Computed values

| formula | symmetry | case | theory | remark | surface energy per unit area [J m-2] |
|---|---|---|---|---|---|
| KSbO2 | C2/c | (001) surface, 4.6 Å film | PBE+D3(BJ) | doubtful: it includes the strain energy of another functional's geometry | 0.43 |
| Hf2CrN3 | P-3m1 | (10-10) surface, 5.5 Å film | RPBE | doubtful: it includes the strain energy of another functional's geometry | 2.20 |
| WMo | Cmmm | (010) surface, 8.9 Å film | EAM (force field) | - | 2.38 |
| C40 VSi2 | P6422 | (0001) surface, 12.6 Å film | WC | doubtful: it includes the strain energy of another functional's geometry | 2.33 |